{"compound": "amorphous InGaZnO4 surface bearing 6.9 OH groups per nm²", "system": "reaction O-Ta(NMe2)4* + H2O → O-Ta(NMe2)3(OH)* + HNMe2 (co-reactant's ligand exchange; following O-H* + Ta(NMe2)5 → O-Ta(NMe2)4* + HNMe2; the grafted Ta is bonded to two O of the surface), 1.16 nm² surface cell", "method": "transition-state theory on r²SCAN+rVV10", "remark": "this method missed its lab check on barriers; a higher saddle may lie on the way; a lower path may exist; one patch of a glass that a learned potential made; the barrier may be largely the molecule's release from another site", "log k (base 10, s⁻¹) referenced to the adsorbed state, T = 300 °C": 1.4, "log k (base 10, s⁻¹) referenced to the adsorbed state, T = 400 °C": 3.1}
{"compound": "GaAs (gallium arsenide)", "system": "fluorine substituting for arsenic, +2 charge state, F displaced from the lattice site on relaxation, without phonon–carrier scattering", "method": "r²SCAN + T-matrix and Boltzmann transport", "remark": "this method missed its lab check on dopants that give free carriers; the defect's scattering is probably a little low", "kL (300 K, defect conc. 1e17 cm⁻³) [W m⁻¹ K⁻¹]": 42.5, "κL at 300 K with 1 × 10¹⁸ defects/cm³ [W m⁻¹ K⁻¹]": 41.4, "lattice thermal conductivity at 300 K for a defect concentration of 1 × 10¹⁹ cm⁻³ [W m⁻¹ K⁻¹]": 34.5, "phononic thermal conductivity at 300 K with 1 × 10²⁰ defects per cubic centimeter [W m⁻¹ K⁻¹]": 17.4, "κL at 300 K with 1 × 10²¹ defects/cm³ [W m⁻¹ K⁻¹]": 6.03}
{"compound": "gas-phase CH2FCH2F fragmenting into CH2FCHF and atomic hydrogen", "system": "parent molecule: 1,2-difluoroethane", "method": "ωB97M-V//ωB97X-D3(BJ)", "remark": "not checked against measurements", "D_0 [eV]": 4.18}
{"compound": "polar orthorhombic (Pca21) Hf0.5Zr0.5O2 with Nb on 6.25% of the cation sites and N on 3.12% of the anion sites", "system": "zero pressure, one Hf15Zr15Nb2O62N2 SQS", "method": "LDA", "remark": "not checked against measurements", "average ion-clamped dielectric constant ε∞": 5.57}